| Compound | Space group | Method | Result |
|---|---|---|---|
| Mg2HgZn2Te5 | R3m, #160 | DFT (PBE) | unit-cell edge length a 4.524 Å; c-axis lattice parameter 55.71 Å; mass per unit volume 5.135 g/cc; average distance from each atom to its closest neighbor 2.745 Å; min. internuclear distance 2.680 Å |
| SnHfO4 | Cmmm, #65 | DFT (r2SCAN) | unit-cell edge length a 6.769 Å; unit-cell edge length b 6.819 Å; c-axis lattice parameter 3.198 Å; mass per unit volume 8.128 g/cc; average distance from each atom to its closest neighbor 2.071 Å; min. internuclear distance 2.066 Å |